DFT results

* Al5AsGa3P7 (R3m, no. 160), -0.75% (0001) biaxial strain: PBEsol theoretical band-gap energy 1.20 eV